DFT results

formula  space group  method  result
Pd6GaBi  P4/mmm  DFT (r2SCAN)  interband ε2 (0.5 eV) 41; interband ε2 (0.75 eV) 38; interband ε2 (1 eV) 41; interband ε2 (1.25 eV) 54; interband ε2 (1.5 eV) 47; interband ε2 (2 eV) 41
B24CLi2  P-4n2  DFT (r2SCAN)  interband ε2 (0.5 eV) 29; interband ε2 (0.75 eV) 14; interband ε2 (1 eV) 7.9; interband ε2 (1.25 eV) 4.8; interband ε2 (1.5 eV) 3.5; interband ε2 (2 eV) 2.5
Ca4InMg  C2/m  DFT (r2SCAN)  interband ε2 (0.5 eV) 70; interband ε2 (0.75 eV) 48; interband ε2 (1 eV) 29; interband ε2 (1.25 eV) 19; interband ε2 (1.5 eV) 13; interband ε2 (2 eV) 4.8
CaPdSc  P4/nmm  DFT (r2SCAN)  interband ε2 (3 eV) 6.2; interband ε2 (5 eV) 7.1